Crystal	System	Method	Remark	Result
CH3C(O)2CHC(CH2)O_ads on molybdenum (110)	-	rev-vdW-DF2	this method missed its lab check	formation energy (gas-phase references: CH4, H2O, H2) 1.90 eV
CH3C(CH2)CH2 adsorbed on Ru(10-15)	-	optB88-vdW//rev-vdW-DF2	the same calculation in rev-vdW-DF2 missed its lab check	ΔE_form (ref. CH4(g) and H2(g)) 1.57 eV
F on O's site in amorphous In-Zn oxide (In:Zn = 5:1)	at an O site originally bonded to In at 2.06 Å, In at 2.13 Å, In at 2.24 Å, Fermi level at the conduction band minimum, against ½F2 and ½O2	r²SCAN	a learned potential made the glass; not checked against measurements; one site in one model	E_f (q = +1) -1.88 eV
one F atom replacing one O atom in a-InGaZnO4 at a reduced density of 5.24 g/cm³	mean over sites, Fermi level at the conduction band minimum, against ½F2 and ½O2	HSE06 (relaxed in HSE06)	a learned potential made the glass; not checked against measurements	E_f (q = +1) -0.60 eV
Ti(CH2) adsorbed on Si-terminated C49-TiSi2(021) (axes a < c < b)	-	rev-vdW-DF2	this method missed its lab check	formation energy w.r.t. Ti(s) + CH4(g) + H2(g) 0.14 eV
SiFCH3_ads on iridium (111)	-	r²SCAN+rVV10//rev-vdW-DF2	the same calculation in rev-vdW-DF2 missed its lab check	E_f (vs. CH4(g), SiH4(g), HF(g), H2(g)) -3.22 eV
single Cl-for-O substitution in an amorphous oxide with cation composition In:Ga:Zn = 2:3:1	at an O site originally bonded to Ga at 1.84 Å, Ga at 1.87 Å, In at 2.07 Å, Fermi level at the conduction band minimum, against ½Cl2 and ½O2	HISS	a learned potential made the glass; not checked against measurements; one site in one model; the ion has left its site, so it's more like an interstitial near a neutral vacancy; includes a lasting rearrangement of the glass	E_f (q = -1) 3.04 eV
single Cl-for-O substitution in an amorphous oxide with cation composition In:Ga:Zn = 1:4:1	at an O site originally bonded to Ga at 1.83 Å, Ga at 1.92 Å, Ga at 2.15 Å, Fermi level at the conduction band minimum, against ½Cl2 and ½O2	r²SCAN	a learned potential made the glass; not checked against measurements; one site in one model	E_f (q = +1) 1.86 eV